DFT results

Formula & Space group & Functional & Remark & Mean electron mass [m_e] \\
\hline
BiSbTe3 & Cm & MGGAC & - & 0.17 \\
BiSbAlS$_{4}$I & Cm & rVV10 & - & 0.42 \\
indium aluminum sulfide (InAlS$_{2}$) & C2 & DFT-r2SCAN & doubtful: this method may have relaxed the cell to another structure than the given one & 0.63 \\
YSc3S6 & Cm & HSE06+D3(BJ) & doubtful & 0.52 \\
cesium lithium phosphide (Cs$_{3}$Li$_{3}$P$_{2}$) & R$\bar{3}$m & SCAN+rVV10 & - & 0.25 \\
post-aragonite SrCO3 & Pmmn & MS-PBEl & doubtful & 2.33 \\
PbLaO$_{2}$Br & I4mm & DFT-r2SCAN & - & 0.47 \\
magnesium bismuth fluoride (MgBi$_{2}$F$_{12}$) & P$\bar{1}$ & DFT (LDA) & - & 0.70 \\
calcium cadmium zinc sulfide (CaCdZn$_{2}$S$_{4}$) & Amm2 & DFT-PBEsol & - & 0.17 \\
CsKScInCl$_{6}$ & R3 & DFT-PBEsol & doubtful & 1.36 \\
Ca3SbBr3 & Pm-3m & DFT-PBEsol & - & 0.37 \\
vanadium tin oxide (VSn$_{3}$O$_{8}$) & Immm & HSEsol & - & 1.89 \\